a shorted capacitor of tetragonal (P4mm) PbZr0.5Ti0.5O3 (001) between Ag(001) electrodes, 17 cation planes thick, ending in (Zr,Ti)O2, ordered alloy, fcc Ag strained to fit the film, abrupt single-domain model by PBEsol on r2SCAN+rVV10 geometries (remark: not checked against measurements; sensitive to the k-mesh; a band edge is near the Fermi level in r2SCAN+rVV10, so carriers may spill into the film) → electric field across the film thickness (negative when opposing the polarisation) -4.5 MV/cm
orthorhombic (Pca2_1) Hf0.5Zr0.5O2(001) ferroelectric capacitor with W(110) electrodes at zero bias, 8 cation planes thick, ordered alloy, bcc W strained to fit the film, abrupt single-domain model, polarization counted from cubic fluorite, with Nb in place of all the outermost cations and 1/2 O added for each outermost cation at its top interface, polarized away from the top interface by r2SCAN+rVV10 (remark: not checked against measurements) → electric field across the film thickness (negative when opposing the polarisation) 1.1 MV/cm
a shorted capacitor of wurtzite Al0.67Sc0.33N (0001) between Pt(111) electrodes, 8 cation planes thick, ordered alloy with zigzag chains of the rarer cation, fcc Pt strained to fit the film, abrupt single-domain model, with Al in place of all the outermost cations at its top interface, polarized toward the top interface by r2SCAN+rVV10 (remark: not checked against measurements) → electric field across the film thickness (negative when opposing the polarisation) 1.0 MV/cm
short-circuited TaC(111)/wz-Al0.67Sc0.33N(0001)/TaC(111) heterostructure with each electrode terminated by its Ta plane, monodomain ordered-alloy ferroelectric (zigzag minority-cation chains) 8 cation layers thick, B1 TaC constrained to its in-plane lattice, abrupt interfaces by r2SCAN+rVV10 (remark: not checked against measurements; carriers spilled into the film in r2SCAN+rVV10, so barriers and fields reflect a pinned band edge, not the interface) → electric field across the film thickness (negative when opposing the polarisation) -7.2 MV/cm
orthorhombic (Pca2_1) Hf0.5Zr0.5O2(111) ferroelectric capacitor with Ru(0001) electrodes at zero bias, 6 cation monolayers, chemically ordered, hcp Ru epitaxially strained to the ferroelectric, atomically sharp interfaces, monodomain, P referenced to the Fm-3m fluorite phase by r2SCAN+rVV10 (remark: not checked against measurements) → electric field across the film thickness (negative when opposing the polarisation) 1.4 MV/cm
short-circuited capacitor of tetragonal P4mm BaTiO3(001) with TiC(001) electrodes, 16 cation planes thick, ending in TiO2 below and BaO above, rock-salt TiC strained to fit the film, abrupt single-domain model, polarized toward the top interface by TASK on r2SCAN+rVV10 geometries (remark: not checked against measurements; the electrode is strained by up to 8.2%) → electric field across the film thickness (negative when opposing the polarisation) -1.4 MV/cm
Cu(001)/P4mm-PbZr0.5Ti0.5O3(001)/Cu(001) junction in short circuit, 17 cation planes thick, ending in PbO, ordered alloy, fcc Cu strained to fit the film, single domain by LDA on r2SCAN+rVV10 geometries (remark: not checked against measurements; an interface reacted) → electric field across the film thickness (negative when opposing the polarisation) -0.4 MV/cm
a shorted capacitor of tetragonal (P4mm) BaTiO3 (001) between Al(001) electrodes, 17 cation planes thick, ending in BaO, fcc Al strained to fit the film, abrupt single-domain model by RPBE on r2SCAN+rVV10 geometries (remark: not checked against measurements; an electrode reconstructed; sensitive to spin; carriers spilled into the film in r2SCAN+rVV10, so barriers and fields reflect a pinned band edge, not the interface; rough, as the potential in the film isn't linear) → electric field across the film thickness (negative when opposing the polarisation) -0.1 MV/cm
Mo(110)/w-Al0.75Sc0.25N(0001)/Mo(110) capacitor in short circuit, 8 cation layers thick, ordered alloy with zigzag minority-cation chains, bcc Mo strained to match the film, abrupt interfaces, single domain by LDA on r2SCAN+rVV10 geometries (remark: not checked against measurements; the electrode is strained by up to 6.3%) → electric field across the film thickness (negative when opposing the polarisation) 4.1 MV/cm
orthorhombic (Pca2_1) Hf0.5Zr0.5O2(001) ferroelectric capacitor with Mo(110) electrodes at zero bias, single-domain ordered alloy film of 8 cation planes, atomically sharp contacts to bcc molybdenum strained to match it, P with respect to cubic fluorite, 1/6 additional oxygen per outermost cation at the upper contact, polarized toward that contact by RPBE on r2SCAN+rVV10 geometries (remark: not checked against measurements) → electric field across the film thickness (negative when opposing the polarisation) -0.6 MV/cm
Pd(001)/P4mm-KNbO3(001)/Pd(001) junction in short circuit, 16 cation planes thick, ending in NbO2 below and KO above, fcc Pd strained to fit the film, abrupt single-domain model, polarized toward the top interface by r2SCAN+rVV10 (remark: not checked against measurements; carriers spilled into the film in r2SCAN+rVV10, so barriers and fields reflect a pinned band edge, not the interface) → electric field across the film thickness (negative when opposing the polarisation) 1.7 MV/cm
orthorhombic (Pca2_1) Hf0.5Zr0.5O2(001) ferroelectric capacitor with Al(110) electrodes at zero bias, ferroelectric: ordered alloy, 8 cation layers, single domain, electrodes: FCC Al strained to the ferroelectric, interfaces: abrupt, polarization reference: cubic fluorite by RPBE on r2SCAN+rVV10 geometries (remark: not checked against measurements; the electrode is strained by up to 6.9%; an electrode reconstructed) → electric field across the film thickness (negative when opposing the polarisation) 1.7 MV/cm